First-principles data

## SrCaTe2 (space group P4/mmm, No. 123)
r²SCAN+rVV10 shifted to the HSE06 gap results
theoretical absorption threshold measured from the band-gap energy: 0.82 eV
direct absorption onset at α = 10 μm⁻¹: 3.38 eV
589 nm absorption coefficient due to k-conserving transitions: 0.00 per μm
ideal solar cell efficiency for a 0.5 μm thick absorber with direct absorption only: 2.6 %

## Ba2Sr3Al5Sn (space group P-6m2, No. 187), 119Sn Mössbauer spectroscopy
r2SCAN results
Sn isomer shift δ (vs. CaSnO3 or SnO2): 1.89 mm/s
electric quadrupole splitting at the tin nucleus: -0.42 mm/s
electric field gradient Vzz at Sn: 5.11 ×10²¹ V/m²
ηQ(Sn): 0.00